Calculated properties

With r2SCAN+rVV10, we obtain for the reaction PH3(g) → PH2* + H* (dissociative adsorption) at two neighbouring top atoms (bare C and bare C) on diamond (111) (H-terminated apart from the reacting site) (surface supercell of 0.88 nm²) (remark: this method missed its lab check on barriers; a spin crossing wasn't calculated; a structure isn't fully relaxed; its electronic state is in doubt) a TS energy vs. separated reactants of -0.24 eV.
With r2SCAN on r2SCAN+rVV10 geometries, we obtain for the reaction Si-O + NH3 → Si-NH2 + H-O of one molecule with one Si-O bond in HfSiO<sub>4</sub> with an amorphous structure (for one representative 1.62 Å Si–O bond, attacked Si coordinated by 4 O, leaving O by 2 Si, Si–O–Si angle 138°) (remark: barely checked against measurements; a learned potential made the glass; other bonds change too; probably about 0.2 eV too low, to judge by coupled cluster on molecules; the search is unsure in glasses with a metal) a reaction barrier measured from the free molecule and the empty glass of 2.55 eV.
With rev-vdW-DF2//r2SCAN+rVV10, we obtain for the etch step (*O)3Si(NH2) + HCl(g) → (*O)2SiCl(NH2) + *OH (HCl breaking the Si-O back bond) on α-cristobalite SiO2(101) with 4.9 NH2 per nm² (1.63 nm² cell) (remark: r2SCAN+rVV10 missed its lab check on barriers; a higher saddle may lie on the way; the surface is metastable, as it has a lower form) an E<sub>TS</sub> (relative to separated reactants) of 1.05 eV and an E<sub>a</sub> (reverse) of 0.25 eV.
With r2SCAN on r2SCAN+rVV10 geometries, we obtain for the reaction Ga-O + H2S → Ga-SH + H-O of one molecule with one Ga-O bond in Ga<sub>2</sub>O<sub>3</sub> with an amorphous structure (for one representative 1.85 Å Ga–O bond, attacked Ga coordinated by 5 O, leaving O by 2 Ga, Ga–O–Ga angle 126°) (remark: barely checked against measurements; a learned potential made the glass; other bonds change too; probably about 0.2 eV too low, to judge by coupled cluster on molecules; the search is unsure in glasses with a metal; the attacked bond doesn't fully break) a reaction barrier measured from the free molecule and the empty glass of 2.37 eV and a ΔE‡ relative to the molecule's lowest minimum beside the bond of 0.45 eV.